Calculated properties

compound, case, theory, remark, result
V_O near the a-Al2O3/a-InGaZnO4 interface, "depth in a-Al2O3 = 0.4 Å, relative to interface 2", r2SCAN, one site in one model; one charge is only metastable; the defect moves or rebonds away from this site; includes a wider rearrangement of the stack; an unsure charge correction; a lower structure may be missing; the same calculation in HSE06 missed its lab check, transition level above valence band of amorphous InGaZnO4 (+2/0) 2.85 eV
near-interface N_O in an a-SiO2/a-InGaZnO4 stack, "5.5 Å deep in the a-SiO2 layer measured from interface 1, bonded to 2 Si", TASK, one site in one model; a metastable level in HSE06; the same calculation in HSE06 missed its lab check, transition level above valence band of amorphous InGaZnO4 (+1/0) 0.10 eV